formula, space group, theory, result
MgMo₃S₄, P1̄, hybrid DFT (HSE06), ε∞ 10.4; refr. index 3.23; optical birefringence 0.239; electronic zero-frequency reflectivity R(0) 0.277; electronic part of the polarisability (αel) 25.7 Å³ per formula unit
CaAl₂Si₂, P3̄m1, DFT (r2SCAN), square root of the per-axis mean-square displacement (MSD) of Ca at 298 K 0.095 angstrom; square root of the per-axis mean-square displacement (MSD) of Al at 298 K 0.088 angstrom; square root of the per-axis mean-square displacement (MSD) of Si at 298 K 0.083 angstrom